Computed values

When sodium bismuth disulfide (NaBiS$_{2}$) (space group Fdd2, #43) is calculated with PBE, the a-axis length is 8.132 Å, the b is 11.79 Å, the c-axis lattice parameter is 8.163 Å, the density is 5.024 g/cm3, the mean NN distance is 2.721 Å and the shortest interatomic distance d$_{min}$ is 2.670 Å.
When a (100)-oriented surface of Ga1 In5 Pt3 (space group I$\bar{4}$m2, #119) (9.1 Å slab) is calculated with PBE, the vacuum work function is 4.29 eV.
We ran LAK on Ag6 Bi1 Sb1 Se6 (space group R3, #146) and found that its calculated energy gap is 1.19 eV.
We ran PBE on Sb substituting for Te in CoNiTe2 (space group P-3m1) (5.56% Sb) and found that its near-Fermi-level density of states (DOS, window half-width ≈ 0.4 eV) is 0.802 states/eV per atom.
When Ge1 Si3 (space group R3m, #160) is calculated with GFN1-xTB (tight binding), the mean atomic volume is 22.5 Å³/atom.
We ran PBE on a (100)-oriented surface of Ge2 Mo1 Si2 Ta1 (space group C2/m, #12) (16.3 Å slab) and found that its vacuum work function is 4.09 eV.
We ran rev-vdW-DF2 on substitutional tantalum on the hafnium site in C15 HfZn$_{2}$ (12.5% Ta doping) and found that its near-Fermi-level density of states (DOS, window half-width ≈ 0.4 eV) is 0.893 states/eV per atom.
When a (0001)-oriented surface of rhombohedral elemental antimony (space group R$\bar{3}$m, #166) (11.1 Å slab) is calculated with PBEsol, the vacuum work function is 4.45 eV. In the lab, Sb (R-3m) shows a work function of 4.7 eV.
We ran PBEsol+D3 on CdAlGaSe4 (space group I-4) and found that its formation energy is -0.69 eV per atom.
When the (001) surface of IrPd2NiGe2 (space group P-4m2) (12.7 Å film) is calculated with PBEsol, the vacuum work function is 4.76 eV.
When Ge1 Ni1 Pt1 Si1 (space group Pmn2$_{1}$, #31) is calculated with PW91, the calculated energy gap is 0.00 eV.
When the (10-10) surface of PtPdSi (space group P-62m) (11.1 Å film) is calculated with PET-OMAD-S (machine-learned potential), the E$_{surf}$ is 1.83 J m⁻².
When a neutral aluminum-on-silver antisite in Ag3 Al1 (space group Pm$\bar{3}$m, #221) (32-atom supercell, Al-rich conditions) is calculated with PBE+D3(BJ) (remark: doubtful: it includes the strain energy of another functional's geometry), the defect formation energy is 0.00 eV.
When Na2BrCl (space group P4/mmm) is calculated with PBE, the calculated energy gap is 4.61 eV.
When a (11$\bar{2}$0)-oriented surface of Ga3 In2 P5 (space group R3m, #160) (7.9 Å slab) is calculated with PBEsol, the mean NN distance is 2.388 Å, the geometric slab thickness excluding atomic radii is 6.885 Å and the shortest interatomic distance d$_{min}$ is 2.319 Å.
When a neutral sulfur monovacancy in Ba1 O6 Pb1 S1 (space group F$\bar{4}$3m, #216) (pure-element reservoirs, 36-atom supercell) is calculated with AM05, the defect formation energy is 6.89 eV.